We ran DFT (r2SCAN) on a (010)-oriented ordered Ga₀.₇₅Al₀.₂₅N surface in Cm, No. 8 (8.0 Å slab) and found that its electron affinity is 3.71 eV.

We ran DFT-PBE on the Sb_Ga⁰ defect in ordered In₀.₅Ga₀.₂₅Al₀.₂₅Sb in P3m1, No. 156 (32-atom cell, chemical potentials of the pure elements) and found that its defect formation enthalpy ΔHf is 1.28 eV.

We ran DFT-PBE on a (100)-oriented TiSiO₄ surface in Cmmm, No. 65 (12.6 Å slab) and found that its E_vac − E_VBM is 7.57 eV.

We ran HSE06@PBE on a (010)-oriented KSb₂ surface in C2/m, No. 12 (8.4 Å slab) and found that its electron affinity is 3.44 eV.